Simulation summary

formula	system	theory	remark	result
Tl-doped InGaZnO4 (R3m, 25% of Zn sites substituted, 3.1×10²¹ cm⁻³)	crystal with separate Ga and Zn layers, neutral dopants in a periodic supercell, undoped r2SCAN lattice parameters, without SOC	TASK on r2SCAN geometries	not checked against measurements; its carriers are neither clearly free nor bound	shift of the valence band edge on doping (aligned at the host's cores) -0.220 eV; spectral weight kept by the valence band edge 87 %; share of the valence band edge on Tl 2.4 %; spin splitting of the valence band edge (minority minus majority) 0.069 eV
Si3Ge (P-4m2) with Bi on 0.521% of the Si sites (1.9×10²⁰ cm⁻³)	ordered alloy, periodic array of neutral dopants, site beside 2 Si and 2 Ge, at the undoped r2SCAN lattice, site symmetry mm2, no spin-orbit coupling	LAK on r2SCAN geometries	not checked against measurements; another form is close in energy, and other methods may prefer it	shift of the valence band edge on doping (aligned at the host's cores) -0.006 eV; spectral weight kept by the valence band edge 99 %; share of the valence band edge on Bi 0.5 %; shift of the conduction band edge on doping (aligned at the host's cores) -0.017 eV; spectral weight kept by the conduction band edge 100 %; share of the conduction band edge on Bi 0.6 %
AlAs (F-43m) with O on 6.25% of the As sites (1.4×10²¹ cm⁻³)	periodic array of neutral dopants, at the undoped r2SCAN lattice, site symmetry 3m, no spin-orbit coupling	HSE06 on r2SCAN geometries	not checked against measurements	shift of the valence band edge on doping (aligned at the host's cores) -0.058 eV; spectral weight kept by the valence band edge 79 %; share of the valence band edge on O 1.0 %; spin splitting of the valence band edge (minority minus majority) 0.027 eV; shift of the conduction band edge on doping (aligned at the host's cores) 0.106 eV; spectral weight kept by the conduction band edge 86 %
InGaZnO4 (R3m) with B on 6.25% of the In sites (7.7×10²⁰ cm⁻³)	crystal with Ga and Zn in separate layers, periodic array of neutral dopants, at the undoped r2SCAN lattice, site symmetry 3m, no spin-orbit coupling	TASK on r2SCAN geometries	not checked against measurements; another form is close in energy, and other methods may prefer it	shift of the valence band edge on doping (aligned at the host's cores) 0.024 eV; spectral weight kept by the valence band edge 97 %; share of the valence band edge on B 0.0 %; shift of the conduction band edge on doping (aligned at the host's cores) -0.006 eV; spectral weight kept by the conduction band edge 96 %; share of the conduction band edge on B 0.3 %
rutile GeO2:Si (P42/mnm) with Si_Ge on 6.25% of Ge sites, 2.2×10²¹ cm⁻³	non-SOC calculation, ordered array of neutral impurities, host at its undoped r2SCAN lattice constants	HSE06 on r2SCAN geometries	not checked against measurements	shift of the valence band edge on doping (aligned at the host's cores) 0.046 eV; spectral weight kept by the valence band edge 99 %; share of the valence band edge on Si 0.0 %; shift of the conduction band edge on doping (aligned at the host's cores) 0.046 eV; spectral weight kept by the conduction band edge 99 %; share of the conduction band edge on Si 1.8 %
Al-site-doped AlAs (F-43m) with 6.8×10²⁰ Zn atoms per cm³ (3.12% of that sublattice)	non-SOC calculation, ordered array of neutral impurities, host at its undoped r2SCAN lattice constants	LAK on r2SCAN geometries	not checked against measurements	shift of the valence band edge on doping (aligned at the host's cores) 0.121 eV; spectral weight kept by the valence band edge 91 %; share of the valence band edge on Zn 3.8 %; shift of the conduction band edge on doping (aligned at the host's cores) 0.062 eV; spectral weight kept by the conduction band edge 99 %; share of the conduction band edge on Zn 1.1 %
InP (F-43m) with Cl on 3.12% of the P sites (6.1×10²⁰ cm⁻³)	periodic array of neutral dopants, at the undoped r2SCAN+rVV10 lattice, site symmetry m, no spin-orbit coupling	HSE06 on r2SCAN geometries	not checked against measurements; the host is distorted throughout the cell	shift of the valence band edge on doping (aligned at the host's cores) -0.028 eV; spectral weight kept by the valence band edge 82 %; share of the valence band edge on Cl 1.4 %; shift of the conduction band edge on doping (aligned at the host's cores) 0.106 eV; spectral weight kept by the conduction band edge 78 %; share of the conduction band edge on Cl 0.2 %
S-doped GaAlAs2 (P-4m2, 1.4×10²¹ cm⁻³, 6.25% of As sites substituted)	ordered-alloy model without spin-orbit coupling, periodic arrangement of neutral dopant atoms, undoped bulk r2SCAN cell dimensions	DFT-r2SCAN	not checked against measurements	shift of the valence band edge on doping (aligned at the host's cores) -0.130 eV; spectral weight kept by the valence band edge 94 %; share of the valence band edge on S 2.1 %; shift of the conduction band edge on doping (aligned at the host's cores) -0.140 eV; spectral weight kept by the conduction band edge 96 %; share of the conduction band edge on S 3.2 %
α-Ga2O3 (R-3c) with Hf on 3.12% of the Ga sites (1.3×10²¹ cm⁻³)	periodic array of neutral dopants, at the undoped r2SCAN lattice, no spin-orbit coupling	TASK on r2SCAN geometries	not checked against measurements	shift of the valence band edge on doping (aligned at the host's cores) -0.065 eV; spectral weight kept by the valence band edge 96 %; share of the valence band edge on Hf 0.1 %; shift of the conduction band edge on doping (aligned at the host's cores) 0.027 eV; spectral weight kept by the conduction band edge 98 %; share of the conduction band edge on Hf 0.6 %
ZnSe (F-43m) with 6.25% of the Se atoms replaced by As (1.4×10²¹ cm⁻³)	non-SOC calculation, ordered array of neutral impurities, host at its undoped r2SCAN lattice constants	DFT-r2SCAN	not checked against measurements	shift of the valence band edge on doping (aligned at the host's cores) 0.284 eV; spectral weight kept by the valence band edge 81 %; share of the valence band edge on As 15 %; shift of the conduction band edge on doping (aligned at the host's cores) 0.145 eV; spectral weight kept by the conduction band edge 99 %; share of the conduction band edge on As 2.9 %
InAlP2 (P-4m2) with C on 12.5% of the In sites (1.4×10²¹ cm⁻³)	ordered alloy, periodic array of neutral dopants, at the undoped r2SCAN lattice, site symmetry m, no spin-orbit coupling	DFT-r2SCAN	not checked against measurements; another form is close in energy, and other methods may prefer it	shift of the valence band edge on doping (aligned at the host's cores) 0.123 eV; spectral weight kept by the valence band edge 63 %; share of the valence band edge on C 4.1 %; spin splitting of the valence band edge (minority minus majority) -0.041 eV; shift of the conduction band edge on doping (aligned at the host's cores) 0.077 eV; spectral weight kept by the conduction band edge 59 %
GaAlAs2:C (P-4m2, [C] = 3.4×10²⁰ cm⁻³, 3.12% of Ga sites)	ordered-alloy model without spin-orbit coupling, periodic arrangement of neutral dopant atoms, undoped bulk r2SCAN cell dimensions	LAK on r2SCAN geometries	not checked against measurements	shift of the valence band edge on doping (aligned at the host's cores) -0.003 eV; spectral weight kept by the valence band edge 98 %; share of the valence band edge on C 0.2 %; spin splitting of the valence band edge (minority minus majority) 0.004 eV